Computed values

Crystal & Symmetry & System & Functional & Density of states within about 0.2 eV of the Fermi level [states/eV per atom] & Mean Fermi velocity [10⁵ m/s] & Energy relative to the unstrained cell [meV/atom] & Mean in-plane stress, positive in tension [GPa] \\
\hline
L12 Ni$_3$Sn & #221 & +3% biaxial strain in the (001) plane & DFT-HSE06 & 0.384 & 2.409 & 16.17 & 6.328 \\